First-principles data

ferroelectric orthorhombic HfO₂, nearest-neighbor Ti_Hf–V_O pair, charge -1, spin 1/2, on the O site with 4 Hf at a mean 2.18 Å, about C1 symmetry, nucleus: Hf with 6 O at 2.04 to 2.21 Å, 3.35 Å from the atom with the most spin; DD-PBE0 on HSE06 geometries (remark: the electron may be partly the host's own); net spin on the atom (in its Voronoi cell): 0.017 electrons
4H-SiC (space group P63mc), Au on Si's site, 4H polytype, charge 0, spin 3/2, on the hexagonal site of Si, about C3v symmetry, nucleus: Si with 4 C at 1.85 to 1.89 Å, 3.11 Å from the atom with the most spin, mean of 6 alike; HSE06; net spin on the atom (in its Voronoi cell): 0.018 electrons; net s spin on the atom (in its PAW sphere): -0.001 electrons; net p spin on the atom (in its PAW sphere): -0.003 electrons; net d spin on the atom (in its PAW sphere): 0.011 electrons
diamond cubic Si, nearest-neighbor Al_Si–Te_Si pair, charge 0, spin 1/2, about C3v symmetry, nucleus: Te with 3 Si at 2.62 Å and 1 Al at 2.69 Å, part of the defect, 2.62 Å from the atom with the most spin; DD-PBE0 on HSE06 geometries (remark: the cell is far too small for this state); net spin on the atom (in its Voronoi cell): 0.028 electrons
c-BN, Cu substituting for B, charge 0, spin 1, about C2v symmetry, nucleus: Cu with 4 N at 1.79 to 1.82 Å, part of the defect and with the most spin; HSE06; net spin on the atom (in its Voronoi cell): 0.805 electrons; net s spin on the atom (in its PAW sphere): -0.007 electrons; net p spin on the atom (in its PAW sphere): 0.071 electrons; net d spin on the atom (in its PAW sphere): 0.697 electrons